Crystal & Space group & System & lab value & Functional & Remark & Result \\
\hline
In2PbF4 & I4/mmm & - & - & rVV10 & - & second-order elastic constant C13 18.38 GPa; second-order elastic constant C33 31.80 GPa; second-order elastic constant C44 17.26 GPa; Hill-averaged Poisson ratio 0.279 \\
Bi5SbS4Te5 & P3m1 & As substituting for S (site 1 of 4), 1 in 12 & - & HSE06+D3(BJ) & - & substitutional energy 1.20 eV \\
beta-MgMoO4 & - & silver substituting for magnesium (site 1 of 2), substitution level 1/4 & - & DFT (LDA) & doubtful: it includes the strain energy of another functional's geometry & substitutional energy 6.34 eV \\
Sc3ZnS & Cmcm & - & - & DFT-r2SCAN & - & bulk modulus B 82 GPa \\
GeS2 & I-42d & tellurium substituting for sulfur, 12.5% Te substitution & undoped GeS2 (amorphous): optical gap = 3.07 eV & DFT-PBEsol & - & calculated width of the largest electronic gap close to EF 1.434 eV; calculated energy separation between the highest filled and lowest empty states 1.434 eV \\
NaBa3Ta2O9 & P-3m1 & neutral sodium on the barium site (site 1 of 2), supercell size: 30 atoms & - & rMS-RPBEl & - & DOS within ~0.4 eV of EF 0.685 states/eV per atom \\
Au14ZnIn & P4/mmm & neutral interstitial hydrogen, 32-atom supercell, elemental reference states & - & mBEEF & doubtful: it includes the strain energy of another functional's geometry & E_form 0.79 eV \\
Hf2IrSi2 & P4/mbm & - & - & PET-MAD-S 1.6 (machine-learned potential) & - & Hill-averaged shear modulus GH 96.58 GPa; Young's modulus (Voigt–Reuss–Hill average) 240.9 GPa; second-order elastic constant C11 303.9 GPa; second-order elastic constant C12 101.5 GPa; second-order elastic constant C13 108.5 GPa; second-order elastic constant C33 207.1 GPa \\
RhPd7 & Fm-3m & neutral vacant rhodium site, 32-atom simulation cell, Rh-rich chemical potentials & - & MACE-MPA-0 (machine-learned potential) & - & E_form 1.00 eV \\
InSbSe3 & - & lead substituting for indium in a sheet, 14.3% Pb substitution & - & DFT-r2SCAN & doubtful & ionization potential (IP) 5.48 eV \\
LaMnRuP2(1 0 0) slab & I-4m2 & 4.0 Å thick layer & - & DFT-r2SCAN & - & workfunction 3.69 eV \\
TiPd2 & - & (001) slab, ~9 Å thick & - & DFT-PBEsol & - & workfunction 4.77 eV \\